crystal; symmetry; case; theory; remark; result
InHfMg₂; P4/mmm, no. 123; Zr replacing Hf (Zr_Hf), 1 in 8; r2SCAN+SOC; -; DOS within ~0.4 eV of E_F 0.420 states/eV per atom
RhScSi₃; Cmmm, no. 65; Pt replacing Rh (Pt_Rh), 10% Pt; r2SCAN+D3(BJ)+SOC; -; DOS within ~0.4 eV of E_F 0.385 states/eV per atom
Sn₂CoZr₆; P6̄2m, no. 189; neutral vacancy on the Zr sublattice (V_Zr) (13-fold site), 27-atom cell; HSE06; -; DOS within ~0.4 eV of E_F 0.691 states/eV per atom
Cs2Ni3Te4; Fmmm; (110) surface, 5.7 Å film; PBEsol; -; WF 2.87 eV
CrPd4; I4/m; -; MACE-MPA-0 (machine-learned potential); not the ground state; "c44 83.83 GPa; ν_VRH 0.334; longitudinal acoustic velocity (polycrystalline average) 4.645 km s⁻¹; S-wave velocity of the polycrystalline material 2.317 km s⁻¹; Debye temperature derived from elastic moduli 312.4 K"
LiNbO3-type ZnTiO3; R3c; Si substituting for Zn, 1 in 8; BEEF-vdW; -; "total spin magnetic moment of the cell 2 Bohr magnetons; largest atomic spin magnetic moment 0.306 Bohr magnetons"
ThCr2Si2-type Ru₂BaAs₂ (101) surface; I4/mmm, no. 139; 3.9 Å film; r2SCAN; -; surface formation energy 1.30 J/m2
MnPd14Ga; P4/mmm; neutral Pd vacancy (site 4 of 5), 32-atom cell; HSE06; doubtful; total spin magnetic moment of the cell 15.97 Bohr magnetons
Hg₂Cd₃ZnO₆; Cm, no. 8; -; HSE06; doubtful: the cell and its end members may not have kept one structure; E_mix (ref. Cd₂HgO₃ and Zn₂HgO₃, both R3̄m) 20.08 meV per atom
La₂Ca₃ (112̄0) surface; R3̄m, no. 166; 7.5 Å film; HSE06; doubtful: it includes the strain energy of another functional's geometry; surface formation energy 0.66 J/m2
HfSr₂Te₄ (010) surface; Pbam, no. 55; 13.1 Å film; PBEsol; -; surface formation energy 0.50 J/m2
GeC; P-6m2; (11-20) surface, 4.8 Å film; SG4; doubtful: it includes the strain energy of another functional's geometry; surface formation energy 1.89 J/m2
Be4FeRu3Si4; Imm2; -; SevenNet-0 (machine-learned potential); -; "S-wave velocity of the polycrystalline material 3.038 km s⁻¹; Debye temperature derived from elastic moduli 455.4 K"
ordered Sc₀.₃₇₅In₀.₂₅Al₀.₃₇₅N; P3m1, no. 156; neutral vacancy on the In sublattice (V_In) (site 1 of 2), 48-atom cell; r2SCAN+rVV10; -; "total spin magnetic moment of the cell 2.978 Bohr magnetons; largest atomic spin magnetic moment 0.733 Bohr magnetons"
CsCl-type PdCa; -; neutral vacancy on the Ca sublattice (V_Ca), 32-atom cell; r2SCAN+SOC; -; DOS within ~0.4 eV of E_F 0.379 states/eV per atom
Ti2TaNbC4; R-3m; neutral Ta vacancy, 32-atom cell, from the pure elements; PET-MAD-S 1.6 (machine-learned potential); -; formation energy E_f 6.67 eV